Calculated properties

| Formula | Space group | System | Functional | Remark | Result |
|---|---|---|---|---|---|
| MgSn$_3$O$_4$ | Cm, monoclinic | at the lattice parameters of MgZn$_3$O$_4$ | DFT (PBE) | - | average distance from each atom to its closest neighbor 1.985 angstrom; mean distance between the tin site and the 4 closest atoms 2.215 angstrom |
| ordered PdGe$_{0.5}$Si$_{0.5}$ | Cm, monoclinic | at the lattice parameters of Ni$_2$GeSi | DFT-LDA | - | average distance from each atom to its closest neighbor 2.321 angstrom; mean distance between the palladium site and the 10 closest atoms 2.488 angstrom |
| ordered Ga$_2$Se$_{1.5}$Te$_{1.5}$ | C2/m, monoclinic | at the lattice parameters of Sb$_4$Se$_3$Te$_3$ | rev-vdW-DF2 | - | average distance from each atom to its closest neighbor 2.697 angstrom; mean distance between the gallium site and the 6 closest atoms 2.885 angstrom |
| Pt2GeSi | Pmc21 | +3% shear strain between [100] and [001] | DFT (PBE) | - | average distance from each atom to its closest neighbor 2.443 angstrom; shortest center-to-vertex distance in the Si coordination polyhedron 2.404 angstrom; maximum first-shell bond length around silicon 3.015 angstrom |
| PbO | - | sheet | DFT (PBEsol) | - | average distance from each atom to its closest neighbor 2.318 angstrom; out-of-plane distance between the outermost atoms 2.397 angstrom; lattice constant a 3.969 angstrom; mean distance between the lead site and the 4 closest atoms 2.318 angstrom |
| HfZrBi$_2$Br$_2$ | - | sheet | DFT (PBE) | - | average distance from each atom to its closest neighbor 2.845 angstrom; out-of-plane distance between the outermost atoms 4.289 angstrom; lattice constant a 3.390 angstrom; lattice constant b 6.957 angstrom; mean distance between the bismuth site and the 3 closest atoms 3.039 angstrom |
| MgZn5O6 | Cm | -3.6% biaxial strain in the (001) plane, other dimensions held | DFT (PBE) | - | average distance from each atom to its closest neighbor 1.949 angstrom; shortest center-to-vertex distance in the Zn coordination polyhedron 1.954 angstrom; maximum first-shell bond length around zinc 1.963 angstrom |
| Sb2SeTe2 | - | sheet, +1.6% biaxial strain in its plane | DFT (PBEsol) | - | average distance from each atom to its closest neighbor 2.950 angstrom; out-of-plane distance between the outermost atoms 7.109 angstrom; shortest center-to-vertex distance in the Te coordination polyhedron 2.986 angstrom; maximum first-shell bond length around tellurium 3.144 angstrom |
| Pb$_2$Ge$_2$Se$_3$Te$_3$ | Cm, monoclinic | +4.5% [010] uniaxial strain, lateral dimensions fixed | DFT-LDA | - | average distance from each atom to its closest neighbor 2.780 angstrom; shortest center-to-vertex distance in the Te coordination polyhedron 2.759 angstrom; maximum first-shell bond length around tellurium 3.248 angstrom |
| ScSbGe$_2$Te$_2$ | P4mm, tetragonal | (001) in-plane biaxial strain of +1%, no out-of-plane cell relaxation | DFT (PBEsol) | - | average distance from each atom to its closest neighbor 2.915 angstrom; shortest center-to-vertex distance in the Ge coordination polyhedron 2.795 angstrom; maximum first-shell bond length around germanium 2.959 angstrom |
| LaCrGe3 | P63/mmc | +3% biaxial strain in the (11-20) plane, other dimensions held | DFT (PBE) | - | average distance from each atom to its closest neighbor 2.673 angstrom; shortest center-to-vertex distance in the Ge coordination polyhedron 2.555 angstrom; maximum first-shell bond length around germanium 2.694 angstrom |
| Ga3As2Sb | I-4m2 | on the lattice of Al3As2Sb | r2SCAN meta-GGA | - | average distance from each atom to its closest neighbor 2.512 angstrom; mean distance between the gallium site and the 4 closest atoms 2.533 angstrom |
| In$_3$Ga$_3$AlAs$_7$ | R3m, rhombohedral | at the lattice parameters of In$_3$Ga$_3$AlSb$_7$ | DFT (PBE) | - | average distance from each atom to its closest neighbor 2.714 angstrom; mean distance between the arsenic site and the 4 closest atoms 2.773 angstrom |
| Sb$_2$GaP$_3$ | Imm2, orthorhombic | at the lattice parameters of In$_2$GaP$_3$ | DFT (PBEsol) | - | average distance from each atom to its closest neighbor 2.433 angstrom; mean distance between the antimony site and the 4 closest atoms 2.637 angstrom |
| ordered Ta$_{0.5}$Nb$_{0.5}$S$_4$ | P422, tetragonal | under +2.4% shear between [100] and [001] | r2SCAN meta-GGA | - | average distance from each atom to its closest neighbor 2.243 angstrom; shortest center-to-vertex distance in the Nb coordination polyhedron 2.553 angstrom; maximum first-shell bond length around niobium 2.586 angstrom |
| Al$_3$SbAs$_2$O$_{12}$ | C2, monoclinic | at the lattice parameters of Al$_3$As$_2$PO$_{12}$ | DFT (PBE) | - | average distance from each atom to its closest neighbor 1.735 angstrom; mean distance between the antimony site and the 4 closest atoms 1.887 angstrom |
| omega-phase titanium | - | (11$\bar{2}$0) in-plane biaxial strain of +1.6%, no out-of-plane cell relaxation | DFT-LDA | - | average distance from each atom to its closest neighbor 2.656 angstrom; shortest center-to-vertex distance in the Ti coordination polyhedron 2.577 angstrom; maximum first-shell bond length around titanium 2.963 angstrom |
| PtPdAu$_2$ | P2/m, monoclinic | +1.5% [001] uniaxial strain, lateral dimensions fixed | DFT (PBE) | - | average distance from each atom to its closest neighbor 2.866 angstrom; shortest center-to-vertex distance in the Pt coordination polyhedron 2.866 angstrom; maximum first-shell bond length around platinum 2.898 angstrom |
| Li$_8$GeO$_6$ | P6$_3$cm, hexagonal | +1% [1$\bar{1}$00] uniaxial strain, lateral dimensions fixed | DFT (PBEsol) | - | average distance from each atom to its closest neighbor 1.885 angstrom; shortest center-to-vertex distance in the Ge coordination polyhedron 1.762 angstrom; maximum first-shell bond length around germanium 1.805 angstrom |
| NbWTe3S | - | atomically thin sheet, at the lattice parameters of NbWSe3S | DFT (PBEsol) | - | average distance from each atom to its closest neighbor 2.573 angstrom; out-of-plane distance between the outermost atoms 3.975 angstrom; mean distance between the tellurium site and the 3 closest atoms 2.755 angstrom |
| Na$_3$Li$_3$Cl$_4$I$_2$ | P2/m, monoclinic | (100) in-plane biaxial strain of +3%, no out-of-plane cell relaxation | DFT (PBEsol) | - | average distance from each atom to its closest neighbor 2.742 angstrom; shortest center-to-vertex distance in the Cl coordination polyhedron 2.601 angstrom; maximum first-shell bond length around chlorine 2.895 angstrom |
| ordered In$_{0.375}$Ga$_{0.625}$Se | - | sheet, +2% in-plane biaxial strain | DFT-LDA | - | average distance from each atom to its closest neighbor 2.483 angstrom; out-of-plane distance between the outermost atoms 5.166 angstrom; shortest center-to-vertex distance in the In coordination polyhedron 2.554 angstrom; maximum first-shell bond length around indium 2.708 angstrom |
| moly disulfide (MoS$_2$) | - | sheet, +3% in-plane biaxial strain | DFT-LDA | - | average distance from each atom to its closest neighbor 2.397 angstrom; out-of-plane distance between the outermost atoms 3.040 angstrom; shortest center-to-vertex distance in the Mo coordination polyhedron 2.397 angstrom; maximum first-shell bond length around molybdenum 2.397 angstrom |
| ordered Mg$_{0.75}$Zn$_{0.25}$O | P4/mmm, tetragonal | -4.5% [001] uniaxial strain, lateral dimensions fixed | DFT-LDA | - | average distance from each atom to its closest neighbor 1.987 angstrom; shortest center-to-vertex distance in the Mg coordination polyhedron 1.975 angstrom; maximum first-shell bond length around magnesium 2.091 angstrom |
| copper(I) gallium oxide (CuGaO$_2$) | Cmc2$_1$, orthorhombic | (001) in-plane biaxial strain of +1.5%, no out-of-plane cell relaxation | rev-vdW-DF2 | - | average distance from each atom to its closest neighbor 1.901 angstrom; shortest center-to-vertex distance in the Ga coordination polyhedron 1.845 angstrom; maximum first-shell bond length around gallium 2.022 angstrom |
| L11 PdPt | R-3m | +1.5% shear strain between [11-20] and [0001] | DFT-LDA | - | average distance from each atom to its closest neighbor 2.723 angstrom; shortest center-to-vertex distance in the Pd coordination polyhedron 2.723 angstrom; maximum first-shell bond length around palladium 2.757 angstrom |
| In$_2$BiBr | Imm2, orthorhombic | (001) in-plane biaxial strain of +2.25%, no out-of-plane cell relaxation | DFT (PBEsol) | - | average distance from each atom to its closest neighbor 2.986 angstrom; shortest center-to-vertex distance in the Br coordination polyhedron 3.079 angstrom; maximum first-shell bond length around bromine 3.079 angstrom |
| tungstia (WO$_3$) | Pbca, orthorhombic | - | DFT (PBE) | doubtful | average distance from each atom to its closest neighbor 1.800 angstrom |
| BaPbTi$_2$O$_6$ | Amm2, orthorhombic | +1.6% [001] uniaxial strain, lateral dimensions fixed | DFT (PBEsol) | - | average distance from each atom to its closest neighbor 2.024 angstrom; shortest center-to-vertex distance in the Ba coordination polyhedron 2.770 angstrom; maximum first-shell bond length around barium 2.986 angstrom |
| Al$_2$TaNbO$_8$ | Cm, monoclinic | (010) in-plane biaxial strain of +2%, no out-of-plane cell relaxation | DFT (PBE) | - | average distance from each atom to its closest neighbor 1.895 angstrom; shortest center-to-vertex distance in the O coordination polyhedron 1.810 angstrom; maximum first-shell bond length around oxygen 2.240 angstrom |
| Ru$_2$Ni | Fm$\bar{3}$m, cubic | at the lattice parameters of Fe$_2$Ni | DFT (PBEsol) | - | average distance from each atom to its closest neighbor 2.336 angstrom; mean distance between the ruthenium site and the 4 closest atoms 2.336 angstrom |
| ordered InAs$_{0.25}$Sb$_{0.75}$ | P$\bar{4}$3m, cubic | at the lattice parameters of Ga$_4$AsSb$_3$ | DFT (PBEsol) | - | average distance from each atom to its closest neighbor 2.550 angstrom; mean distance between the indium site and the 4 closest atoms 2.600 angstrom |